Calculated properties

Q: What does ωB97M-V/SMD//B3LYP-D4 give for the second transition state in the aqueous oxidation of the Si-Si bond of Si(OH)3-SiH3 (a cluster model of silicon) by HO2⁻ (no further explicit waters, etchant at 1 mol/L, multistep oxidation; at this point: Si-O forms, Si-Si breaks, O-O breaks and H transfer)?
A: The Si-Si Wiberg bond order (bond to the leaving group) is 0.62, the net atomic charge of the silicon centre from intrinsic atomic orbitals is 1.64 e and the q_IAO(leaving Si) is 0.26 e.

Q: What does harmonic transition-state theory on optB88-vdW//rev-vdW-DF2 give for the reaction Al(CH3CH(CH2)CH3)2* + ScCl3* → Al(CH3CH(CH2)CH3)2Cl* + ScCl2* on Al/Sc-terminated Al3Sc(111) (remark: the same calculation in rev-vdW-DF2 missed its lab check on barriers)?
A: The base-10 logarithm of the per-site forward rate constant in s⁻¹ at 200 °C and unit coverages is 1.5, the base-10 logarithm of the per-site forward rate constant in s⁻¹ at 300 °C and unit coverages is 3.5, the base-10 logarithm of the per-site forward rate constant in s⁻¹ at 400 °C and unit coverages is 4.9 and the log10 of the reverse rate constant in s⁻¹ at 300 °C, per site at unit coverages is 10.3.

Task: estimate the r2SCAN result for vacancy-compensated Sr-doped Pca2₁ HfO₂, Sr on 6.25% of cation sites and vacancies on 3.12% of O sites (σ = 0, Hf₃₀Sr₂O₆₂ SQS (one configuration), homogeneous P reversal through Pbcm, O anions traversing the metal planes) (remark: not checked against measurements).
Answer: activation barrier for ferroelectric switching 152.3 meV per formula unit, E_reversed − E_initial (dopants fixed in place) 0.0 meV per formula unit and spontaneous polarisation along c, taken as half the switched charge 64.4 μC cm⁻²

Q: What does harmonic transition-state theory on RPBE//rev-vdW-DF2 give for the reaction Ru(cymene)(chd)* → Ru(cyclo[C(CH(CH3)2)CHCHC(CH2)CHCH])(chd)* + H* on Ru(0001) precovered with 3.8 NH per nm² (1.59 nm² cell, chd: 1,3-cyclohexadiene, cymene: p-cymene) (remark: any barrier to entering the layer is left out; may be too fast, as any rise to the separated fragments isn't counted)?
A: The decadic logarithm of the reactive sticking coefficient at 300 °C in the absence of blocking by the layer is -25.1.

Q: What does LDA give for SrTiO₃ (perovskite, 8 f.u. cell, 2 Sn in place of Ti) (one quasi-random cell, stress-free, space group Cmc21, pseudocubic axes a ≤ b ≤ c) (remark: not checked against measurements; omits the quantum motion that keeps real SrTiO3 non-polar; includes local shifts around the defects)?
A: The average Ti polar off-centering along a is 0.060 Å, the site-averaged Ti polar displacement δ_b is 0.000 Å and the average polar shift of Ti in the c direction is 0.000 Å.

Q: What does harmonic transition-state theory on optB88-vdW//rev-vdW-DF2 give for the reaction W(CH3NCH2)* → W* + CH3NCH2* on Si-terminated tetragonal WSi2(112) (remark: the same calculation in rev-vdW-DF2 missed its lab check on barriers; an earlier saddle may be higher)?
A: The log10 of the forward rate constant in s⁻¹ at 200 °C is -2.5, the log10 of the forward rate constant in s⁻¹ at 300 °C is 0.3 and the log10 of the forward rate constant in s⁻¹ at 400 °C is 2.2.

Q: What does r2SCAN-D4//ωB97X-D3(BJ) give for the gas-phase dissociation Cu(nacnac)(CO) → Cu(CO) + nacnac (nacnac: N,N'-dimethyl-2,4-pentanediiminato) (remark: not checked against measurements)?
A: The bond dissociation energy at 0 K is 4.58 eV.

Q: What does r2SCAN-D4//ωB97X-D3(BJ) give for the gas-phase dissociation Ni(CO)(PMe3) → Ni(PMe3) + CO (remark: not checked against measurements; a ground state's spin is unsure)?
A: The bond dissociation energy at 0 K is 2.59 eV.

Q: What does optB88-vdW//rev-vdW-DF2 give for Mo(CO)₄* → Mo(CO)₃* + CO* on the Mo/N-terminated β-Mo₂N(001) surface (remark: the same calculation in rev-vdW-DF2 missed its lab check; a bond is so stretched that an adsorbate may be little more than its pieces; a ligand is bound by another atom than usual; the saddle has no imaginary mode on a rigid slab)?
A: The transition-state energy relative to the adsorbed reactant is 0.42 eV.

Q: What does RPBE give for interstitial N at the coincidence interface of C54 TiSi2(001) with Si-terminated 3C-SiC(111) (area per solute 0.59 nm², commensurate at 3:7 surface cells, twist angle of 10.7°, in-plane strains of 1.6% and 1% in SiC, lattice axes labelled a < b < c) (remark: the same calculation in r2SCAN missed its lab check; an idealized interface, with no sites tried inside the SiC)?
A: The Rice-Wang change in work of separation per solute atom, solute on the TiSi₂ fracture surface (negative if embrittling) is 0.15 eV.

Task: estimate the HSE06 result for Hf at an interstitial site (Hfᵢ) in diamond cubic Si (charge +1, spin 3/2, about Td symmetry, nucleus: Si with 4 Si at 2.32 to 2.35 Å, 4.84 Å from the atom with the most spin, mean of 4 alike).
Answer: net unpaired spin inside the atomic Voronoi polyhedron 0.015 electrons, site-projected net spin of s character (PAW sphere) 0.003 electrons and integrated d spin density inside the atomic PAW sphere 0.002 electrons

Q: What does rev-vdW-DF2 give for CHNH adsorbed on the TiSi₂ (131) facet terminated by silicon and titanium (C54 structure, a axis shortest, c axis longest)?
A: The N–H bond length in the adsorbate is 1.02 Å.